Computed values

According to GGA-PBEsol, triclinic Cs<sub>2</sub>Bi<sub>2</sub>O<sub>5</sub> (P1) (remark: doubtful: a reported test of magnetic order or of stability may not show what is said of it) has a bulk modulus of 25 GPa.
At the GGA-PBEsol level, orthorhombic SrSO<sub>2</sub> (Aea2) shows a bulk modulus of 59 GPa.